Simulation summary

polar orthorhombic HfO2 [Pca21], pair made of strontium substituting for hafnium and strontium substituting for hafnium, charge 0, spin 1, about C1 symmetry
functional: DD-PBE0 on HSE06 geometries
remark: the electron may be partly the host's own
combined contribution of all hafnium atoms to the net spin magnetisation: -0.05 electrons
combined contribution of all oxygen atoms to the net spin magnetisation: 2.02 electrons
combined contribution of all strontium atoms to the net spin magnetisation: 0.03 electrons

hafnium zirconium oxide HfZrO4 [Pc], pair made of silicon substituting for hafnium and tantalum substituting for hafnium, polar orthorhombic phase, Hf and Zr in alternate (001) planes, charge 0, spin 1/2, about C1 symmetry
functional: DFT-HSE06
remark: this charge is never the stable one
combined contribution of all hafnium atoms to the net spin magnetisation: 0.01 electrons
combined contribution of all oxygen atoms to the net spin magnetisation: 0.23 electrons
combined contribution of all silicon atoms to the net spin magnetisation: 0.00 electrons
combined contribution of all tantalum atoms to the net spin magnetisation: 0.68 electrons
combined contribution of all zirconium atoms to the net spin magnetisation: 0.08 electrons